First-principles data

Compound; System; Theory; Remark; Arrhenius E_des for intact molecular desorption at 250 °C [eV]; log10 of the rate constant for non-dissociative desorption in s⁻¹ at 150 °C; log10 of the rate constant for non-dissociative desorption in s⁻¹ at 250 °C; log10 of the rate constant for non-dissociative desorption in s⁻¹ at 350 °C
amorphous HfO2 with 6.7 OH per nm²; "HfCl4 adsorbed on a full inhibitor layer of 1,3-dimethylimidazol-2-ylidene (bound by IMe + H* → C5H9N2*; 0.8 per nm²), 1.19 nm² cell"; transition-state theory on ωB97M-V//r²SCAN+rVV10; "not checked against measurements; one patch of a glass that a learned potential made; with estimated vibrations"; 3.42; -22.5; -14.7; -9.5